First-principles data

Task: estimate the DFT (r2SCAN) result for Hf$_{3}$Nb$_{3}$Al$_{2}$C$_{4}$ (P3m1, No. 156) (at 6 GPa).
Answer: calculated band gap 0.00 eV

Task: estimate the DFT (r2SCAN) result for ordered Nb$_{0.75}$Ta$_{0.25}$O$_{2}$ (C222, No. 21).
Answer: lattice constant a 5.692 Å, lattice constant b 8.832 Å, lattice constant c 5.710 Å, density 6.800 g/cm³, mean distance to the nearest neighbour 1.988 Å and shortest distance from Nb to its first shell of neighbours 1.952 Å

Task: estimate the DFT (r2SCAN) result for Ta$_{2}$V$_{3}$CN$_{4}$ (P3m1, No. 156) ((10$\bar{1}$0) plane strained biaxially by +2.4%).
Answer: volume 10.0 Å³ per atom

Q: What does DFT-PBE give for ReFePtNi (Pmmm, No. 47) (in the MnFePtNi lattice)?
A: The density of states within about 0.2 eV of the Fermi level is 1.495 states/eV per atom, the spin polarisation near the Fermi level is -2.78 % and the largest spin moment on one atom is 2.195 μB.

Task: estimate the HSE06@PBE result for zirconium germanate (ZrGeO$_{4}$) (Cmmm, No. 65).
Answer: calculated smallest direct gap 3.066 eV

Q: What does HSE03 give for a 2D slab of ordered Hf$_{0.75}$Zr$_{0.25}$Se$_{2}$ (uniaxial ε = +6% along the shortest lattice translation)?
A: The calculated smallest direct gap is 1.145 eV.

Q: What does PET-OMat-S (machine-learned potential) give for RbOs$_{2}$S$_{6}$ (Fd$\bar{3}$m, No. 227)?
A: The shear modulus (Hill average) is 29.44 GPa, the Young's modulus (Hill average) is 75.38 GPa, the elastic constant C11 is 94.62 GPa, the elastic constant C12 is 38.35 GPa, the elastic constant C44 is 30.35 GPa and the Poisson's ratio (Hill average) is 0.280.

Task: estimate the DFT-PBEsol result for CuPt-ordered Ga$_{0.5}$Al$_{0.5}$As (R3m, No. 160) (at 3 GPa).
Answer: volume 22.0 Å³ per atom

Q: What does DFT (LDA) give for a sheet of NbS2?
A: The work function is 5.53 eV.

Task: estimate the optB88-vdW result for GeSiO4 (Cmmm) (+2% uniaxial strain along [010]).
Answer: lowest optical phonon at the zone centre (negative if imaginary) 185.7 cm⁻¹

Q: What does DFT (LDA) give for NbMoW2S4Se4 (P-6m2)?
A: The formation energy is -0.88 eV per atom.

Task: estimate the DFT-PBE result for CoPt$_{3}$Al$_{2}$ (Pmma, No. 51).
Answer: volume 14.1 Å³ per atom

Task: estimate the optB88-vdW result for CdZn$_{5}$S$_{3}$Se$_{3}$ (P3m1, No. 156) (strained +1.5% in shear between [1$\bar{1}$00] and [11$\bar{2}$0]).
Answer: hole mass (harmonic mean over directions) 0.316 m_e

Q: What does DFT (LDA) give for InAlO$_{3}$ (Cm, No. 8) (remark: doubtful)?
A: The hole mass (harmonic mean over directions) is 2.922 m_e.

Q: What does DFT-PBEsol give for γ-germanium telluride (remark: doubtful: it includes the strain energy of another functional's geometry)?
A: The energy relative to the rocksalt structure is 3.16 meV/atom.

Task: estimate the DFT (LDA) result for cubic potassium antimonide (at 4 GPa).
Answer: lattice constant a 7.755 Å, density 3.405 g/cm³, mean distance to the nearest neighbour 3.358 Å, shortest distance from Sb to its first shell of neighbours 3.358 Å, longest distance from Sb to its first shell of neighbours 3.358 Å and change in volume -15.12 %
As measured, K3Sb (cubic, BiF3 type, Fm-3m) at ambient pressure has a = 8.493 Å. As measured, K3Sb (cubic, Fm-3m) at ambient pressure has a density of 2.59 g/cm³ (X-ray density).